First-principles data

[r2SCAN] NiPt₂ (P3̄m1): D_calc = 17.59 g/cm³, energy relative to competing phases = -19 meV/atom, E_coh = 5.47 eV/atom, density of states at the Fermi level = 0.48 per eV per atom